First-principles data

compound	system	functional	remark	zero-point correction to E_TS, with the free gas and the empty glass as reference [eV]
a-MgAl₂O₄	reaction Al-O + HF → Al-F + H-O of one molecule with one Al-O bond, at one 1.84 Å bond picked for a low transition state, with the attacked Al bonded to 5 O, and the leaving O to 2 Al and 1 Mg at angles of 94° and 141° to the bond	r2SCAN+rVV10	a learned potential made the glass; the attacked bond doesn't fully break	0.04